When Sr2Co2Ge (space group Fdd2) is calculated with DFT-PBE, the E_form is -0.01 eV/atom.

When MgZn2Se3 (space group P3m1, #156) is calculated with MACE-MPA-0+D3(BJ) (machine-learned potential), the E_form is -0.86 eV/atom.

We ran DFT-PBEsol on LuPb2SbO6 (space group P4/mmm) and found that its E_form is -1.80 eV/atom.

We ran DFT-PBEsol on Rb3NbO8 (space group I-42m) and found that its E_form is -1.50 eV/atom.

When TaSi2C3 (space group P3m1) is calculated with rev-vdW-DF2, the E_form is 0.53 eV/atom.

When ordered InAs0.5Sb0.5 (space group P3m1, #156) is calculated with PBEsol+D3, the E_form is -0.12 eV/atom.

When Au2GePSb (space group Amm2, #38) is calculated with DFT-r2SCAN (remark: doubtful: it includes the strain energy of another functional's geometry), the E_form is 0.21 eV/atom.

When CaMg4Nd (space group R3m, #160) is calculated with SevenNet-l3i5 (machine-learned potential), the E_form is -0.11 eV/atom.

We ran DFT-PBEsol on W8CoNiSi2 (space group P422, #89) and found that its E_form is -0.14 eV/atom.

When SrZrO3 (space group P4/mbm, #127) is calculated with WC (remark: doubtful: it includes the strain energy of another functional's geometry), the E_form is -3.51 eV/atom. When SrZrO3 (Pnma) is measured, the formation enthalpy is -1778.2 kJ/mol (298 K).

When K6FeO4 (space group P63mc) is calculated with PBE+U, the E_form is -1.35 eV/atom.

We ran DFT-PBEsol on Sn2BiTaO6 (space group Fm-3m, #225) and found that its E_form is -1.57 eV/atom.

When Mn2Rh3C4 (space group P63/mmc) is calculated with DFT-PBE, the E_form is 0.43 eV/atom.

When TlCuO (space group Cmme, #67) is calculated with DFT-PBE (remark: doubtful), the E_form is -0.39 eV/atom.

We ran MACE-MPA-0 (machine-learned potential) on SrPb2Si2 (space group P-3m1) and found that its E_form is 0.06 eV/atom.

We ran WC on ScAgO3 (space group Pm-3m, #221) and found that its E_form is -0.86 eV/atom.